Task: estimate the optB88-vdW//PBE0-D3(BJ) result for the gas-phase reaction SiCl3N(C(CH3)(NCH3))(CH3) → SiCl3NC(CH3)(NCH3) + CH3 (remark: not checked against measurements).
Answer: reaction enthalpy at 298 K 337.0 kJ/mol

Task: estimate the CCSD(T)//PBE0-D3(BJ) result for the gas-phase reaction SnH3(NH2) → SnH2(NH2) + H.
Answer: bond dissociation enthalpy at 298 K 308.1 kJ/mol

Q: What does DD-PBE0 on HSE06 geometries give for interstitial O in alpha-quartz SiO2 (P3221) (charge +1, spin 1/2, about C1 symmetry)?
A: The net spin on all the O atoms is 1.01 electrons and the net spin on all the Si atoms is -0.01 electrons.

Task: estimate the HSE06 (partly with r2SCAN force constants) + T-matrix result for iron in an interstitial position (Fe_i) in cubic diamond (C) (net charge: +1, unpaired electrons: 1) (remark: not checked against measurements; leaves out scattering by the defect's spin or reorientation; from a small supercell, whose images affect the defect strongly).
Answer: resonant phonon-scattering frequency 5.5 THz

Task: estimate the PBEsol result for perovskite BaTiO3:Sn (1 Sn_Ti per 8 f.u.) (unstressed R3m structure, pseudo-cubic axes ordered a ≤ b ≤ c) (remark: the same calculation in r2SCAN+rVV10 missed its lab check; the cell is polar, so this may be a frozen ferroelectric's response).
Answer: soft-mode frequency along a 147 cm-1, soft-mode frequency along b 147 cm-1, soft-mode frequency along c 147 cm-1, soft-mode share of the ionic permittivity along a 0.11, soft-mode share of the ionic permittivity along b 0.11 and soft-mode share of the ionic permittivity along c 0.11

Task: estimate the r2SCAN result for interstitial B in BN (F-43m) (charge +1) (remark: such values missed their lab check).
Answer: initial-state N 1s binding-energy shift from the perfect crystal (mean over 2 atoms 1.4 Å from the defect's centre) 0.95 eV, initial-state N 1s binding-energy shift from the perfect crystal (mean over 2 atoms 2.3 Å from the defect's centre) 0.94 eV and initial-state N 1s binding-energy shift from the perfect crystal (mean over 2 atoms 2.4 Å from the defect's centre) 0.69 eV

Q: What does PBEsol give for Σ3 (33-1)/(1 1 13)[1-10] asymmetric tilt grain boundary in fcc Al (remark: the same calculation in r2SCAN missed its lab check; a lower structure may exist)?
A: The grain boundary energy is 0.357 J/m².

Task: estimate the HSE06 on r2SCAN geometries result for a Ga atom (neighbours O at 1.81, 1.88, 1.88 and 1.91 Å; nearest metal Ga at 3.08 Å; 4.9 Å from the defect) at an O vacancy (charge +1; the missing O was bonded to 3 Ga; nearest metals Ga at 1.7 Å, Ga at 1.9 Å, Ga at 2.6 Å, Zn at 3.4 Å and Ga at 3.4 Å) in amorphous In-Ga-Zn oxide (In:Ga:Zn = 1:4:1) (remark: a learned potential made the glass; this form is never the stable one in HSE06).
Answer: net s spin on the atom (in its PAW sphere) 0.001 electrons, net p spin on the atom (in its PAW sphere) 0.001 electrons and net d spin on the atom (in its PAW sphere) 0.001 electrons

Q: What does PBEsol give for interstitial F solute at the (011) twin interface in NiSi with the MnP structure (boundary loaded with 1.51 solute atoms per nm²) (remark: not checked against measurements)?
A: The segregation energy from the same sort of site in bulk NiSi (negative if bound) (most stable site) is -0.45 eV.

Q: What does r2SCAN+rVV10 give for the reaction SiH2* → SiH* + H* (decomposition of an adsorbed fragment; the group's H moves to a surface Si atom that is bonded to its site) bridging neighbouring atoms of two dimers in one row (Si and Si) on otherwise clean 2×1-reconstructed Si(001) under an in-plane strain of +3.0% (slab model with a 2.51 nm² lateral cell) (remark: a bare dimer is flat rather than buckled in some state; a state with two lone dangling bonds may have a lower, spin-polarized form; on this stretched face a flat dimer may be lower; the reference surface isn't in its lowest form)?
A: The length of the new H-Si bond in the product is 1.49 Å.

Q: What does HSE06 on r2SCAN geometries give for scandium interstitial in amorphous SiO2 (q = +1, mean over supercells) (remark: the same calculation in r2SCAN missed its lab check; a learned potential made the glass; an electronic state is unsure; a lower path may be missing)?
A: The barrier to migrate 10 Å from its lowest site is 3.08 eV.

Task: estimate the r2SCAN+rVV10 result for indium-doped wurtzite AlN (8.33% of cation sites) (fully relaxed, single Al44In4N48 SQS, single domain).
Answer: clamped-ion piezoelectric constant e33 -0.48 C/m², internal-strain part of the piezoelectric constant e33 1.92 C/m² and clamped-ion elastic constant C33 461 GPa

Task: estimate the r2SCAN-D4//ωB97X-D3(BJ) result for the gas-phase dissociative ionization e⁻ + AlCl3(OH2) → AlCl3⁺ + H2O + 2 e⁻ (remark: not checked against measurements).
Answer: thermochemical threshold energy at 0 K 12.26 eV

Q: What does HISS give for N_O in amorphous In-Ga-Zn-O (In:Ga:Zn = 1:2:1) (Fermi level at the CB minimum, reservoirs ½N2 and ½O2) (remark: a learned potential made the glass; not checked against measurements, and a related check on crystals missed; a single hole may be bound too weakly)?
A: The standard deviation over sites of the formation energy (charge 0) is 0.21 eV.

Q: What does r2SCAN give for an In atom (bonded to 5 O; to 6 O without the defect; 2.43 Å from the defect) at an O vacancy holding two H (charge +2; as one H on metal and a hydroxyl; the missing O was bonded to 4 In; nearest metals In at 2.0 Å, In at 2.3 Å, In at 2.4 Å, In at 2.7 Å and In at 3.6 Å) in amorphous 2:1:1 indium-gallium-zinc oxide (remark: not checked against measurements; a learned potential made the glass; without the cell's charged background, about 0.2 eV higher per unit of positive charge; with the core hole its sign may differ)?
A: The initial-state In 1s binding-energy shift (relative to its element's mean in the defect-free film) is 0.79 eV and the initial-state In 1s binding-energy shift (relative to the same atom without the defect) is 0.52 eV.

Q: What does RPBE give for adsorbed HI on clean NiAl(110) (intact molecule, surface coverage 1.08 nm^-2) (remark: the same calculation in r2SCAN+rVV10 missed its lab check; at best metastable, as a reacted form is lower in r2SCAN+rVV10)?
A: The adsorption energy (negative if bound) is -0.03 eV.